| formula | space group | system | theory | remark | result |
|---|---|---|---|---|---|
| gaseous AlMeBr2 | - | name: dibromo(methyl)aluminium | binary-encounter-Bethe (BEB) theory on G0W0 levels//ωB97X-D3(BJ) | not checked against measurements | total electron-impact ionization cross section Q_ion(12 eV) 0.495 Å²; total electron-impact ionization cross section Q_ion(15 eV) 2.76 Å²; total electron-impact ionization cross section Q_ion(20 eV) 6.63 Å²; total electron-impact ionization cross section Q_ion(30 eV) 11.3 Å²; total electron-impact ionization cross section Q_ion(50 eV) 14.3 Å²; total electron-impact ionization cross section Q_ion(70 eV) 14.4 Å² |
| Ir(C2H4)2(acac)/O3/H2 ABC-type thermal ALD process for Ir on Ir(211) | - | doses: 10 Pa for 2 s then 100 Pa for 10 s then 100 Pa for 10 s, with 5 s purges, acac: acetylacetonate | a mean-field microkinetic model on r2SCAN+rVV10//rev-vdW-DF2 (worse than guessing on published processes) | this model missed its lab check; every site acts as a step edge in the model; the model has no sink for the precursor's carbon, so any that stays limits growth; self-limited growth | net Ir GPC at 200 °C 2.3 atoms/nm²; net Ir GPC at 300 °C 2.0 atoms/nm²; net Ir GPC at 400 °C 1.9 atoms/nm² |
| amorphous In-Ga-Zn-O (In:Ga:Zn = 4:1:1) | - | O atom (bonded to 2 In and 1 Ga; 2.85 Å from the defect) at an O vacancy with one H 4.0 Å away (charge -1; as H on metal; the missing O was bonded to 4 In; the metals nearest to the vacant site are In at 1.7 Å, In at 1.9 Å, In at 2.0 Å, Zn at 3.7 Å and Ga at 3.8 Å) | HSE06 on r2SCAN geometries | such values missed their lab check; a learned potential made the glass; metals trap two of the electrons, and in HSE06 such forms are almost never as stable as charge +1 | NQCC C_Q for ¹⁷O 6.06 MHz |
| bare (-111) surface of monoclinic HfO2 | - | N atom (in C4H10N; bonded to 2 C, and to Hf of the surface) of the adsorbed product of the step SiH2(NEt2)2 → SiH2(NEt2)* + NEt2*, coverage 0.76 per nm² | HSE06 ΔSCF on r2SCAN+rVV10 geometries | its lab check passed, but had no case like this; the product may have lower forms | N 1s binding energy (referenced to the vacuum level of the adsorbate-free surface, calibrated to one measured line) 401.94 eV |
| product complex for the gas-phase ligand-exchange reaction TiH2Cl2 + SiH4 → TiH3Cl + SiH3Cl | - | singlet | ωB97M-V//ωB97X-D3(BJ) | not checked against measurements | enthalpy at 298 K with respect to the infinitely separated reactants 88.0 kJ mol⁻¹ |
| Pd2Si | P-62m | Ge migration by the vacancy mechanism, on Pd's site, paired with a vacancy of Pd | r2SCAN meta-GGA | - | QTAIM (Bader) net atomic charge of Ge at the saddle point 0.43 e; Ge magnetic moment at the saddle point 0 μ_B; defect relaxation volume in the saddle-point configuration 8.7 Å³; shortest Ge–Pd separation in the transition-state geometry 2.35 Å; shortest Ge–Si separation in the transition-state geometry 2.73 Å |
| cuprite (cuprous oxide) | - | interstitial platinum atom (Pt_i) | HSE06 hybrid DFT | - | closest platinum–oxygen distance, charge state 0 2.02 Å |
| Si in place of Hf at the 180° domain wall on (010) in polar orthorhombic (Pca21) Hf0.5Zr0.5O2 | - | with the tetragonal pattern reversed and the polar layers in register, which is locally Pbca, cations ordered in planes that alternate along c, at +1% biaxial strain across the polar axis, charge 0, defect at (0, 0, 0) of the non-polar parent's cell, one defect per 53 Å² of wall | PBEsol on r2SCAN+rVV10 geometries | not checked against measurements | defect–wall interaction energy, with attraction counted as positive -0.028 eV; defect energy offset between the two domains, magnitude 0.000 eV |
| amorphous In-Ga-Zn-O (In:Ga:Zn = 2:1:3) | - | Zn atom (bonded to 4 O; to 5 O without the defect; 2.35 Å from the defect) at an O vacancy holding one H (charge -1; as H on metal; the missing O was bonded to 3 In and 1 Zn; nearest metals In at 2.0 Å, In at 2.1 Å, Zn at 2.4 Å, Zn at 3.2 Å and Zn at 3.2 Å) | LAK on r2SCAN geometries | such values missed their lab check; a learned potential made the glass; it may ionize in a larger cell; metals trap two of the electrons, and in HSE06 such forms are almost never as stable as charge +1; includes a lasting rearrangement of the glass | ⁶⁷Zn NMR quadrupolar coupling parameter C_Q 18.7 MHz |
| vapor-phase ligand metathesis of Rh(CH2CHCH2)(CO)2 with GeH4 giving RhH(CO)2 and GeH3CH2CHCH2 | - | - | ωB97X-D3(BJ) | - | length of the newly formed Rh–H bond in the first product 1.52 Å; Mayer bond order of the first product's new rhodium–hydrogen bond 0.92; net atomic charge of Rh in the first product by Hirshfeld partitioning 0.08 e; r(Ge–C) for the bond formed in the second product 1.96 Å; Mayer bond order of the second product's new germanium–carbon bond 0.98; Hirshfeld partial charge q(Ge) in the second product 0.28 e |
| HfZrO4 | Pc | Sr on Hf's site next to interstitial H, polar orthorhombic phase, Hf and Zr in alternate (001) planes, charge -3 | r2SCAN meta-GGA | such values missed their lab check, which had only other elements | Zr 3d E_B(defective) − E_B(pristine) in the initial-state picture for an atom 2.6 Å from the defect centre -0.71 eV |
| otherwise H-covered Si(001)-2×1 | - | band of the symmetric Ge-H stretch of GeH3 bonded to Ge (one mode per cell) at the reacting site after the step Ge2H6(g) → Ge2H5* + H* (at the two atoms of one dimer (bare Si and bare Ge)), 2.4 nm² cell | DFT (PBEsol) | the product may have lower forms | mean length of the bonds involved in the stretch 1.538 Å |
| cobalt disilicide | Fm-3m, cubic | indium diffusion by exchange with a vacancy, on Si's site, paired with a vacancy of Si | r2SCAN meta-GGA | this method missed its lab check; may not be converged with the cell's size | extrinsic diffusion activation energy (fixed vacancy concentration) 1.10 eV |
| reaction RhCp(CO)2* → Rh(cyclo[CCHCHCHCH])(CO)2* + H* on Rh(211) precovered with 1.7 (Cp) per nm² | - | 1.78 nm² cell | optB88-vdW//rev-vdW-DF2 | the same calculation in rev-vdW-DF2 missed its lab check on clean surfaces' barriers; the layer rearranges into a higher form than its reference, and a lower one may exist; an adsorbate's ring lies on the surface, and has nearly left its metal; the search may have missed a lower arrangement of the layer; the barrier may be too low, as DFT didn't follow the whole path; DFT didn't follow the whole path; the saddle is mainly another motion than the bond's breaking | activation energy (E_a) relative to the adsorbed reactant state 0.69 eV |
| Cu(dmap)2* to Cu(CH3N(CH3)CH2CH(CH2)O)(dmap)* + H* step on Al-terminated θ-CuAl2(001) at a C2H5 precoverage of 2.7 per nm² | - | 1.83 nm² cell, dmap: 1-dimethylamino-2-propoxide | optB88-vdW//rev-vdW-DF2 | the same calculation in rev-vdW-DF2 missed its lab check on clean surfaces' barriers; the surface itself rearranges | E_a,app (from the gas-phase reactant) -3.52 eV; difference in gas-referenced transition-state energy between the covered and clean surfaces (covered − clean) -0.36 eV |
| W substituting for Cu at the coincidence interface of Al-terminated θ-CuAl2(001) with two sheets of graphene | - | one solute atom per 1.08 nm², matched at 3:20 surface cells, rotated by 15°, graphene strained by 3.5% and -0.4% | rev-vdW-DF2 | the same calculation in r2SCAN missed its lab check; an idealized interface, with no sites tried inside the graphene | Rice-Wang embrittlement energy per solute atom, signed negative for embrittlers and positive for cohesion enhancers, solute ending up on the CuAl2 fracture surface -0.02 eV |